Computed values

Compound, Space group, Theory, Remark, Formation energy from the elements [eV per atom]
Ga4InAs5, R3m, DFT-PBEsol, doubtful: it includes the strain energy of another functional's geometry, -0.26
Bi2SnNiO8, C2/m, rSCAN, doubtful: it includes the strain energy of another functional's geometry, -1.05
In3GaAsBi3, Pmm2, PET-OMat-S (machine-learned potential), -, 0.00
LuNbO4, P-4m2, DFT-PBEsol, -, -3.06
GaInNAs, Pmm2, DFT-PBEsol, -, -0.02
VNbTa2Si4, Pmmm, DFT (LDA), doubtful: it includes the strain energy of another functional's geometry, -0.29
ordered Na0.5Li0.5VSe2, P2/m, DFT-PBEsol, -, -0.86
Cd2SrS3, Cmmm, optB88-vdW, -, -1.01